Calculated properties

[r2SCAN+rVV10] bare hexagonal La₂O₃(0001) after exchange of 5.8 O/nm², each for 2 Br, 1.20 nm² surface cell (remark: a rebuilt layer, which a real surface needn't reach; from a provisional projection): average Br-La ICOHP for added Br bonded to 4 La (at least one of them more than 0.6 Å above the Br) = -1.78 eV, avg. Br-La ICOBI bond order (added Br bonded to 4 La, ≥1 of them over 0.6 Å above it) = 0.28